Simulation summary

When the initial uptake of bis(cyclopentadienyl)ruthenium after the inhibitor bis(dimethylamino)dimethylsilane (100 Pa; a layer with a one-molecule gap in each cell wherever it stays, which leaves SiOCH with none) on uncovered Cu(111) compared with a SiOCH surrogate, methylated amorphous SiO$_{2}$ carrying 2.8 Si-bound CH$_{3}$ and 1.4 OH per nm² (at 10 Pa precursor) is calculated with transition-state theory on rev-vdW-DF2//r2SCAN+rVV10 (no better than guessing on published processes) (remark: this method missed its lab check on sticking probabilities; first steps on ideal surfaces, not a film's selectivity; one patch of a glass that a learned potential made; the slab may have a lower form; this approach missed its lab check on selectivity; uptake on Cu(111) may be too high; uptake on SiOCH may be too low), the log10 of the uptake rate on Cu(111) over that on SiOCH (150 °C) is 14.1, the log10 of the uptake rate on Cu(111) over that on SiOCH (250 °C) is 10.6 and the log10 of the uptake rate on Cu(111) over that on SiOCH (350 °C) is 8.5.